HSE gives Sr₅As₃ (#193) a calculated direct band gap of 0.98 eV.
r²SCAN+rVV10 gives FeCoS₂ (#39) an rms vibrational amplitude of cobalt along a single axis at T = 0 K of 0.047 angstrom, an rms vibrational amplitude of iron along a single axis at T = 0 K of 0.046 angstrom and an rms vibrational amplitude of sulfur along a single axis at T = 0 K of 0.052 angstrom.
r²SCAN with HSE06 band edges gives Ti_Al in 2H-silver aluminium oxide (assuming phase equilibrium with the bulk decomposition products) (remark: further charges may be stable) a formation energy with the Fermi level at midgap of 0.89 eV.
r²SCAN gives the 197Au Mössbauer spectrum of AuTl2 (I4/mcm) a ΔEQ(Au) of -2.19 mm/s, a principal EFG component Vzz at the Au site of -20.7 ×10²¹ V/m² and an Au quadrupolar asymmetry parameter ηQ of 0.00.
r²SCAN with HSE06 band edges predicts that Nb_Te in TeSeO₄ (#9) (defect formation energy minimized over growth conditions) has an energy of formation for net charge +1 with the electron chemical potential at the VBM of -0.96 eV, an energy of formation for net charge 0 with the electron chemical potential at the VBM of 2.08 eV, an energy of formation for net charge -1 with the electron chemical potential at the VBM of 4.73 eV, an energy of formation for net charge -2 with the electron chemical potential at the VBM of 7.21 eV and an energy of formation for net charge -3 with the electron chemical potential at the VBM of 9.58 eV.
HSE06 with spin–orbit coupling predicts that conduction-band electrons in lanthanum pyrosilicate (#14) has a maximum power factor per unit relaxation time (PF/τ) at 300 K of 4.1 ×10¹⁰ W/(m K² s).
r²SCAN with HSE06 band edges predicts that Al_Ti in TiSr₂O₃F₂ (#129) (defect formation energy minimized over growth conditions) (remark: further charges may be stable) has a formation energy with the Fermi level at midgap of 0.26 eV.
r²SCAN+D3 predicts that Sb₀.₂₃Se₀.₇₇ glass (remark: a learned potential made the glass; the network and its density may be an artifact of the potential) has a formation energy of -0.059 eV/atom.
r²SCAN with spin–orbit coupling gives Pt₂Rh₂Co₃ (#12) a μ_orb of Rh (spins ∥ b) of 0.052 μ_B, a μ_orb of Pt (spins ∥ b) of 0.095 μ_B, a rhodium orbital moment m_orb for the [1 0 0.01] spin direction of 0.051 μ_B and a platinum orbital moment m_orb for the [1 0 0.01] spin direction of 0.096 μ_B.
r²SCAN predicts that Zn₂AgCa₄ (#139) has a hull distance of 84 meV atom⁻¹, a cohesive energy of the solid of 2.18 eV/atom, a N(EF) of 0.62 per eV per atom, a band value of the electronic specific heat coefficient of 10.22 mJ/(mol K²) and a density of 3.35 g/cm3.
r²SCAN on a learned potential's paths gives Be migration by the vacancy mechanism in CdBeS2 (Pmc21) (charge: 2, path: the easiest that leads in all three directions) a migration energy for three-dimensional diffusion on the ion's own sublattice alone of 4.21 eV.
HSE06 with spin–orbit coupling gives electrons in BaAl(BO3)F2 (P-62c) a S at carrier concentration 1e+18 cm⁻³ and T = 300 K of -391 uV/K and a S at carrier concentration 1e+20 cm⁻³ and T = 300 K of -62 uV/K.